DFT results

compound, space group, case, method, remark, result
B4N2PAs, R3m, +1.6% uniaxial deformation along [11-20], AM05, -, density of states within about 0.2 eV of the Fermi level 0.024 states/eV per atom
Nb2Hf2C3N, Pmmm, -, LDA, -, density of states within about 0.2 eV of the Fermi level 0.245 states/eV per atom
CaZr2Pt2, I4/mmm, -, rVV10, -, density of states within about 0.2 eV of the Fermi level 0.564 states/eV per atom
In3As2, R-3m, cell parameters taken from Sc3As2, HSE12s, -, density of states within about 0.2 eV of the Fermi level 0.309 states/eV per atom
WO2, Fm-3m, at 15 GPa, LDA, -, density of states within about 0.2 eV of the Fermi level 1.237 states/eV per atom; mean Fermi velocity 2.331 10⁵ m/s
HfSn2Te6, C2/m, -, HSE06, -, density of states within about 0.2 eV of the Fermi level 0.546 states/eV per atom
RhY2Mg, P4/mmm, -, PBEsol, -, density of states within about 0.2 eV of the Fermi level 0.840 states/eV per atom; shear modulus (Hill average) 21.35 GPa; Young's modulus (Hill average) 56.93 GPa; elastic constant C11 105.6 GPa; elastic constant C12 57.04 GPa; elastic constant C13 50.24 GPa
CuZn3Te4, P-43m, +1% biaxial strain in the (110) plane, PBEsol+D3(BJ), -, density of states within about 0.2 eV of the Fermi level 0.503 states/eV per atom
Pd7Fe, Fm-3m, -, LDA, -, density of states within about 0.2 eV of the Fermi level 1.384 states/eV per atom; spin polarisation near the Fermi level -27.66 %; largest spin moment on one atom 3.178 μB
CaAg3Ga2, Cmmm, "+2% biaxial strain in the (001) plane, other dimensions held", r2SCAN-L, -, "density of states within about 0.2 eV of the Fermi level 0.361 states/eV per atom; mean in-plane stress, positive in tension 2.650 GPa"
Zn2IrAg, I-4m2, -, PBEsol, -, density of states within about 0.2 eV of the Fermi level 0.443 states/eV per atom; mean Fermi velocity 5.898 10⁵ m/s; shear modulus (Hill average) 22.36 GPa; Young's modulus (Hill average) 64.21 GPa; elastic constant C11 182.7 GPa; elastic constant C12 179.4 GPa
CaYZn, I4mm, -, r²SCAN, -, "density of states within about 0.2 eV of the Fermi level 0.891 states/eV per atom; mean Fermi velocity 2.827 10⁵ m/s; Drude plasma energy (mean over directions) 2.977 eV; Drude plasma energy (in the basal plane) 2.969 eV; Drude plasma energy (along c) 2.994 eV; resistivity times mean free path, ρλ (mean over directions) 19.59 10⁻¹⁶ Ω m²"
ZrTiTe4, C2/m, -1.2% uniaxial strain along [100], mBEEF, -, density of states within about 0.2 eV of the Fermi level 0.325 states/eV per atom
Al2ZnZr, P4/mmm, cell parameters taken from ZrAuAl2, PBEsol, -, density of states within about 0.2 eV of the Fermi level 0.257 states/eV per atom
CuAuAgSbTe4, P222, -, HSE06, -, density of states within about 0.2 eV of the Fermi level 0.546 states/eV per atom
ordered TiRh2Si0.5Ge0.5, Cmmm, ε_biax = +0.75% in the (001) plane, HSE06, -, "density of states within about 0.2 eV of the Fermi level 0.111 states/eV per atom; energy relative to the unstrained cell 2.504 meV/atom; mean in-plane stress, positive in tension 3.889 GPa"
NbHf3C2N2, P-6m2, -, PBEsol, -, density of states within about 0.2 eV of the Fermi level 0.237 states/eV per atom; shear modulus (Hill average) 163.7 GPa; Young's modulus (Hill average) 407.7 GPa; elastic constant C11 515.3 GPa; elastic constant C12 164.0 GPa; elastic constant C13 113.7 GPa
Zn2Cu4HfMg, P4/mmm, -, HISS, -, density of states within about 0.2 eV of the Fermi level 0.246 states/eV per atom
Zn2PdTi, Pmmn, -, SCAN, -, density of states within about 0.2 eV of the Fermi level 0.445 states/eV per atom
AlPd5Ge, P4/mmm, -, optB88-vdW, -, density of states within about 0.2 eV of the Fermi level 0.323 states/eV per atom
ordered Ta0.5Nb0.5Mo2, P-3m1, -, LDA, -, density of states within about 0.2 eV of the Fermi level 0.472 states/eV per atom
MoNbS3Se, P3m1, -0.75% uniaxial deformation along [11-20], GFN1-xTB (tight binding), doubtful: it relaxed to a cell whose proportions differ from the given one's by over 8%, "density of states within about 0.2 eV of the Fermi level 0.782 states/eV per atom; energy relative to the unstrained cell 0.307 meV/atom; uniaxial stress, positive in tension -0.909 GPa"
Mo4TaNb2, R3m, -, LDA (VWN), -, density of states within about 0.2 eV of the Fermi level 0.526 states/eV per atom
In3Ir2Sc3, P-62m, -, vdW-DF-cx, -, density of states within about 0.2 eV of the Fermi level 0.613 states/eV per atom
NbC, Cmcm, cell parameters taken from NbB, r2SCAN+SOC, -, density of states within about 0.2 eV of the Fermi level 0.537 states/eV per atom; mean Fermi velocity 5.863 10⁵ m/s
In3NPAs, P3m1, at 2 GPa, HSEsol, -, density of states within about 0.2 eV of the Fermi level 0.079 states/eV per atom
AlRu2Ta, I-4m2, -, PBEsol, -, "density of states within about 0.2 eV of the Fermi level 0.540 states/eV per atom; mean Fermi velocity 4.144 10⁵ m/s; Drude plasma energy (mean over directions) 4.398 eV; Drude plasma energy (in the basal plane) 4.259 eV; Drude plasma energy (along c) 4.664 eV; resistivity times mean free path, ρλ (mean over directions) 12.47 10⁻¹⁶ Ω m²"
FeMnB2, Amm2, "+4.5% equibiaxial strain in (001), other strain components zero", AM05, -, "density of states within about 0.2 eV of the Fermi level 0.583 states/eV per atom; mean Fermi velocity 2.757 10⁵ m/s; spin polarisation near the Fermi level -39.54 %; largest spin moment on one atom 1.793 μB; energy relative to the unstrained cell 61.68 meV/atom; mean in-plane stress, positive in tension 25.32 GPa"
ordered W0.5Mo0.5O2, Imm2, -, optB86b-vdW, -, density of states within about 0.2 eV of the Fermi level 0.471 states/eV per atom
Ga3InBSb5, R3m, -, r²SCAN, -, density of states within about 0.2 eV of the Fermi level 0.047 states/eV per atom
VNb, Cmmm, -, N12-SX, -, density of states within about 0.2 eV of the Fermi level 1.100 states/eV per atom; mean Fermi velocity 5.920 10⁵ m/s
SnRh6W, P4/mmm, -, rMGGAC, -, density of states within about 0.2 eV of the Fermi level 0.561 states/eV per atom